- ordered Zr₀.₂Ti₀.₈Se₂ in P3̄m1, neutral Se vacancy (site 2 of 5), 45-atom cell, from the pure elements: rVV10 formation energy 2.00 eV
- Ir₃AgLa₂Ge₄ in C222, neutral Ge antisite on the Ir site (4-fold site), 30-atom cell, from the pure elements: HSE06 (remark: doubtful: it includes the strain energy of another functional's geometry) formation energy 0.10 eV
- Si5C in P-4m2, neutral Si vacancy (site 2 of 6), 48-atom cell, C-rich: PBEsol (remark: doubtful) formation energy 2.04 eV
- ordered Ta₀.₂Nb₀.₈W in P4/mmm, neutral W vacancy (site 2 of 3), 40-atom cell, from the pure elements: MACE-MPA-0 (machine-learned potential) formation energy 2.84 eV
- InSc₆YN₈ in R3m, neutral N vacancy (site 1 of 8), 48-atom cell, from the pure elements: HSE06 (remark: doubtful: it includes the strain energy of another functional's geometry) formation energy 3.73 eV
- Cu₂Rh₇Sr₃ in C2/m, neutral Rh vacancy (7-fold site), 36-atom cell, from the pure elements: PBEsol formation energy 1.21 eV
- GaBNP in P3m1, neutral Ga self-interstitial, 36-atom cell, from the pure elements: PBEsol formation energy 6.91 eV
- SnGa₂Sc₅ in Fmmm, neutral Sc antisite on the Ga site, 32-atom cell, from the pure elements: HSE06 (remark: doubtful: it includes the strain energy of another functional's geometry) formation energy 3.39 eV